compound & space group & case & theory & substitution energy [eV] \\
\hline
FeCo$_{2}$NiB$_{4}$ (iron cobalt nickel boride) & Pm & $\mathrm{Al_{Fe}}$ defect, 1 out of 4 & r²SCAN & 0.87 \\
NaZnP (sodium zinc phosphide) & P6$_{3}$/mmc & $\mathrm{Li_{Zn}}$ defect, 1 out of 8 & r²SCAN & 0.52 \\